DFT results

r2SCAN+rVV10 predicts that NbV3Se8 in P-6m2 has a lowest energy change on exchanging the positions of two dissimilar atoms of -0.18 eV.
r2SCAN gives Y5Ga2Sb in I4/mcm a lowest energy change on exchanging the positions of two dissimilar atoms of 0.42 eV.
HSE06 gives Ag2BeSiS4 in I-4 a lowest energy change on exchanging the positions of two dissimilar atoms of 1.36 eV.
r2SCAN gives SrPo in Fm-3m a lowest energy change on exchanging the positions of two dissimilar atoms of 9.69 eV.
HSE06 gives Cu2CdGeSe3S in Cm a lowest energy change on exchanging the positions of two dissimilar atoms of 0.35 eV.
HSE06 predicts that SrMg2Bi2 in P-3m1 has a lowest energy change on exchanging the positions of two dissimilar atoms of 2.10 eV.
r2SCAN predicts that TiAg3 in P4/nmm has a lowest energy change on exchanging the positions of two dissimilar atoms of 1.61 eV.
HSE06 gives LiPa3O8 in C2 (elements: metals) a lowest energy change on exchanging the positions of two dissimilar atoms of 0.64 eV.
r2SCAN gives Y4UPd15 in P4/mmm a lowest energy change on exchanging the positions of two dissimilar atoms of -0.38 eV.
r2SCAN predicts that In3AsS2 in Immm has a lowest energy change on exchanging the positions of two dissimilar atoms of 1.84 eV.
r2SCAN predicts that Mn5Co3 in Cmmm has a lowest energy change on exchanging the positions of two dissimilar atoms of -0.02 eV.
r2SCAN+rVV10 gives HgInSbTe in R3m (elements: metals) a lowest energy change on exchanging the positions of two dissimilar atoms of 0.15 eV.
r2SCAN gives NbSn in P213 a lowest energy change on exchanging the positions of two dissimilar atoms of 2.17 eV.
r2SCAN predicts that Ni7Pt in Fm-3m has a lowest energy change on exchanging the positions of two dissimilar atoms of 0.01 eV.
r2SCAN predicts that MnCo2Ga8 in Cmmm has a lowest energy change on exchanging the positions of two dissimilar atoms of 0.55 eV.
r2SCAN+rVV10 predicts that CdIn4Sb4Se in R3m has a lowest energy change on exchanging the positions of two dissimilar atoms of 0.38 eV.
r2SCAN gives Ti3SiN in Cmcm (elements: metals) a lowest energy change on exchanging the positions of two dissimilar atoms of 5.31 eV.
r2SCAN gives CsMn2P2 in I4/mmm (remark: another defect is cheaper) a lowest energy change on exchanging the positions of two dissimilar atoms of 5.03 eV.
r2SCAN predicts that Sr3Cu8Sn4 in P63mc has a lowest energy change on exchanging the positions of two dissimilar atoms of 0.89 eV.
r2SCAN gives Ag2CdSnTe2Se2 in Fmm2 a lowest energy change on exchanging the positions of two dissimilar atoms of 0.10 eV.
r2SCAN gives Fe2GaAl in Pmmm a lowest energy change on exchanging the positions of two dissimilar atoms of -0.05 eV.
r2SCAN predicts that U3Fe2Ge7 in Cmmm has a lowest energy change on exchanging the positions of two dissimilar atoms of 1.76 eV.
r2SCAN predicts that Sc4Al3C6 in P63/mmc has a lowest energy change on exchanging the positions of two dissimilar atoms of 2.23 eV.
r2SCAN predicts that Y2ZrO5 in Cmcm (elements: metals) has a lowest energy change on exchanging the positions of two dissimilar atoms of 0.27 eV.
r2SCAN+rVV10 predicts that Ba2PbBi2 in Immm has a lowest energy change on exchanging the positions of two dissimilar atoms of 0.27 eV.
r2SCAN gives C16 Zr2Ni in I4/mcm a lowest energy change on exchanging the positions of two dissimilar atoms of 1.93 eV.
r2SCAN predicts that Heusler Co2TiGa has a lowest energy change on exchanging the positions of two dissimilar atoms of 1.89 eV.
r2SCAN predicts that ScOsP in R3 (elements: metals) has a lowest energy change on exchanging the positions of two dissimilar atoms of 3.32 eV.
r2SCAN predicts that Cd3Ga2Te6 in C2 has a lowest energy change on exchanging the positions of two dissimilar atoms of 0.23 eV.
r2SCAN gives CaMgNi4 in F-43m a lowest energy change on exchanging the positions of two dissimilar atoms of 0.04 eV.
r2SCAN predicts that Co2MnAl in Fm-3m has a lowest energy change on exchanging the positions of two dissimilar atoms of 0.04 eV.
r2SCAN predicts that Ca2GaPbN in P21/m has a lowest energy change on exchanging the positions of two dissimilar atoms of 1.74 eV.